Calculated properties

Ca2Ni6GeC [R-3m] by DFT-r2SCAN → reflectivity (450 nm) 43 %, reflectivity (550 nm) 49 %, reflectivity (633 nm) 56 %, reflectivity (650 nm) 57 %
Zr<sub>5</sub>Ga [Cmmm, No. 65] by DFT-r2SCAN → reflectivity (450 nm) 54 %, reflectivity (550 nm) 57 %, reflectivity (633 nm) 61 %, reflectivity (650 nm) 62 %
fcc Cu by DFT-r2SCAN → reflectivity (450 nm) 58 %, reflectivity (550 nm) 67 %, reflectivity (633 nm) 70 %, reflectivity (650 nm) 71 %
CaRuZn [Imma, No. 74] by DFT-r2SCAN → reflectivity (450 nm) 57 %, reflectivity (550 nm) 59 %, reflectivity (633 nm) 59 %, reflectivity (650 nm) 58 %
Sr<sub>2</sub>PtCuGa<sub>4</sub> [Amm2, No. 38] by DFT-r2SCAN → reflectivity (450 nm) 46 %, reflectivity (550 nm) 49 %, reflectivity (633 nm) 59 %, reflectivity (650 nm) 61 %
Th<sub>3</sub>Ni<sub>2</sub>B<sub>2</sub>C<sub>3</sub> [I4/mmm, No. 139] by DFT-r2SCAN → reflectivity (450 nm) 43 %, reflectivity (550 nm) 44 %, reflectivity (633 nm) 42 %, reflectivity (650 nm) 41 %
LaPd<sub>4</sub>Cu [P-6m2, No. 187] by DFT-r2SCAN → reflectivity (450 nm) 56 %, reflectivity (550 nm) 61 %, reflectivity (633 nm) 59 %, reflectivity (650 nm) 59 %
TaNi<sub>2</sub>B<sub>2</sub> [Cmc2<sub>1</sub>, No. 36] by DFT-r2SCAN → reflectivity (450 nm) 48 %, reflectivity (550 nm) 52 %, reflectivity (633 nm) 56 %, reflectivity (650 nm) 57 %
Ca<sub>3</sub>Pd<sub>2</sub>Zn<sub>3</sub> [Cmcm, No. 63] by DFT-r2SCAN → reflectivity (450 nm) 60 %, reflectivity (550 nm) 65 %, reflectivity (633 nm) 66 %, reflectivity (650 nm) 66 %
La<sub>8</sub>NiRh<sub>2</sub>C [P2/m, No. 10] by DFT-r2SCAN → reflectivity (450 nm) 46 %, reflectivity (550 nm) 51 %, reflectivity (633 nm) 52 %, reflectivity (650 nm) 53 %
CaRh<sub>4</sub>As<sub>3</sub> [P4/mmm, No. 123] by DFT-r2SCAN → reflectivity (450 nm) 49 %, reflectivity (550 nm) 56 %, reflectivity (633 nm) 56 %, reflectivity (650 nm) 55 %
Ti<sub>7</sub>GaN<sub>2</sub> [Fm-3m, No. 225] by DFT-r2SCAN → reflectivity (450 nm) 51 %, reflectivity (550 nm) 52 %, reflectivity (633 nm) 50 %, reflectivity (650 nm) 52 %
SrPd<sub>5</sub>In<sub>7</sub> [Imm2, No. 44] by DFT-r2SCAN → reflectivity (450 nm) 52 %, reflectivity (550 nm) 58 %, reflectivity (633 nm) 63 %, reflectivity (650 nm) 65 %
Ti<sub>5</sub>In<sub>2</sub>Si<sub>2</sub> [Cmce, No. 64] by DFT-r2SCAN → reflectivity (450 nm) 48 %, reflectivity (550 nm) 51 %, reflectivity (633 nm) 52 %, reflectivity (650 nm) 52 %
HfTi2ZnN [P4/mmm] by DFT-r2SCAN → reflectivity (450 nm) 54 %, reflectivity (550 nm) 51 %, reflectivity (633 nm) 51 %, reflectivity (650 nm) 51 %
LaY5Au6 [Cmmm] by DFT-r2SCAN → reflectivity (450 nm) 44 %, reflectivity (550 nm) 43 %, reflectivity (633 nm) 50 %, reflectivity (650 nm) 52 %
W<sub>3</sub>NiRh<sub>4</sub> [I4/mmm, No. 139] by DFT-r2SCAN → reflectivity (450 nm) 63 %, reflectivity (550 nm) 64 %, reflectivity (633 nm) 63 %, reflectivity (650 nm) 63 %
BaCuIn2Ge [I4mm] by DFT-r2SCAN → reflectivity (450 nm) 59 %, reflectivity (550 nm) 57 %, reflectivity (633 nm) 55 %, reflectivity (650 nm) 55 %
Hf4Ir3Cu [I4/mmm] by DFT-r2SCAN → reflectivity (450 nm) 37 %, reflectivity (550 nm) 49 %, reflectivity (633 nm) 54 %, reflectivity (650 nm) 55 %
Zr<sub>5</sub>BN<sub>4</sub> [I4/m, No. 87] by DFT-r2SCAN → reflectivity (450 nm) 29 %, reflectivity (550 nm) 31 %, reflectivity (633 nm) 45 %, reflectivity (650 nm) 49 %
Ti<sub>3</sub>PdN [I4/mcm, No. 140] by DFT-r2SCAN → reflectivity (450 nm) 50 %, reflectivity (550 nm) 47 %, reflectivity (633 nm) 51 %, reflectivity (650 nm) 53 %
MgRh<sub>2</sub>Ga [P4/mmm, No. 123] by DFT-r2SCAN → reflectivity (450 nm) 51 %, reflectivity (550 nm) 50 %, reflectivity (633 nm) 51 %, reflectivity (650 nm) 52 %
LaRh<sub>3</sub>Pd<sub>2</sub> [P6/mmm, No. 191] by DFT-r2SCAN → reflectivity (450 nm) 60 %, reflectivity (550 nm) 64 %, reflectivity (633 nm) 66 %, reflectivity (650 nm) 66 %
ZrTaC [Pmmn] by DFT-r2SCAN → reflectivity (450 nm) 47 %, reflectivity (550 nm) 52 %, reflectivity (633 nm) 54 %, reflectivity (650 nm) 53 %
Ca<sub>2</sub>PtGe<sub>2</sub>Si [Fmmm, No. 69] by DFT-r2SCAN → reflectivity (450 nm) 43 %, reflectivity (550 nm) 43 %, reflectivity (633 nm) 37 %, reflectivity (650 nm) 36 %
Pd<sub>2</sub>Ag<sub>3</sub>Au [P-3m1, No. 164] by DFT-r2SCAN → reflectivity (450 nm) 56 %, reflectivity (550 nm) 66 %, reflectivity (633 nm) 68 %, reflectivity (650 nm) 68 %
Zr<sub>6</sub>As<sub>2</sub>O [C2/m, No. 12] by DFT-r2SCAN → reflectivity (450 nm) 50 %, reflectivity (550 nm) 53 %, reflectivity (633 nm) 53 %, reflectivity (650 nm) 53 %
Gd<sub>3</sub>Sn<sub>7</sub> [Cmmm, No. 65] by DFT-r2SCAN → reflectivity (450 nm) 62 %, reflectivity (550 nm) 61 %, reflectivity (633 nm) 63 %, reflectivity (650 nm) 63 %
ZrFe [Pm-3m, No. 221] by DFT-r2SCAN → reflectivity (450 nm) 52 %, reflectivity (550 nm) 56 %, reflectivity (633 nm) 55 %, reflectivity (650 nm) 56 %
Rh<sub>2</sub>VAl [I4/mmm, No. 139] by DFT-r2SCAN → reflectivity (450 nm) 54 %, reflectivity (550 nm) 57 %, reflectivity (633 nm) 54 %, reflectivity (650 nm) 53 %
Sr<sub>2</sub>AgZn<sub>3</sub>Si<sub>4</sub> [P-4m2, No. 115] by DFT-r2SCAN → reflectivity (450 nm) 51 %, reflectivity (550 nm) 44 %, reflectivity (633 nm) 47 %, reflectivity (650 nm) 48 %
Ca<sub>2</sub>Au<sub>3</sub>Zn<sub>4</sub>In [P-4m2, No. 115] by DFT-r2SCAN → reflectivity (450 nm) 67 %, reflectivity (550 nm) 75 %, reflectivity (633 nm) 77 %, reflectivity (650 nm) 76 %